[PET-OMat-S (machine-learned potential)] CoAg2Al2 [R3m], Pt substituting for Co, 1 in 7: substitution energy E_sub = -1.49 eV